| Compound | System | Functional | WBI(Cd–Te_leaving) | IAO atomic charge at the Cd centre [e] | Leaving-tellurium IAO charge [e] |
|---|---|---|---|---|---|
| the third intermediate in the aqueous oxidation of the Cd-Te bond of Cd(OH)(H2O)2-TeH (a cluster model of CdTe) by H2O2 | 3 further explicit waters, etchant at 1 mol/L, multistep oxidation; at this point: with the bond whole and a new group other than water on the metal after the oxidant has split | ωB97M-V/SMD//B3LYP-D4 | 0.41 | 1.43 | 0.61 |